Simulation summary

NaUO₃(OH) (No. 160)
functional: HSE06
calculated Eg: 3.88 eV

MnPdF₆ (No. 148)
functional: PBE
largest atomic magnetic moment: 2.41 μB
magnetization: 0.00 T
energy by which FM order is favored over the best competing order: -23 meV per magnetic atom

Cs₃VCl₂F₄ (No. 123)
functional: r2SCAN+U
calculated min. direct gap: 1.74 eV

rocksalt-derived Mg₂NbN₃ (No. 12)
functional: DD-r2SCANH with spin-orbit coupling
calculated Eg: 1.89 eV

Lu2ZnHfO6 (Pna21)
functional: r2SCANh
magnetic moment per atom: 0.00 μB/atom

ZnSc₂S₄ (No. 227)
functional: B3LYP
heat of formation: -1.89 eV/atom

Ta₂WCAs (No. 63)
functional: r2SCAN
magnetic moment per atom: 0.00 μB/atom

TiVBe₄ (No. 164)
functional: r2SCAN
magnetic moment per atom: 0.00 μB/atom